Mg2Pd (Fd-3m), geometry optimized at the r²SCAN level; HSE06 + Boltzmann transport with a constant relaxation time (remark: the same calculation in r2SCAN missed its lab check on Hall coefficients for a constant mean free path); ordinary weak-field Hall coefficient at 295 K (negative if electron-like): -2.84 ×10⁻¹⁰ m³/C